Task: estimate the ωB97M-V//r2SCAN+rVV10 result for the reaction C4H9S* → C4H8 + S* + H* at a full inhibitor layer of butanethiol (bound by BuSH + NH2* → C4H9S* + NH3; 3.8 per nm²) on aminated m-HfO2(001) with 3.8 bridging NH2/nm² and 3.8 bridging OH/nm² (1.06 nm² cell) (remark: r2SCAN+rVV10 missed its lab check on layers' densities and losses; a higher saddle may lie on the way; other bonds change too; the slab has a lower form).
Answer: energy barrier 3.39 eV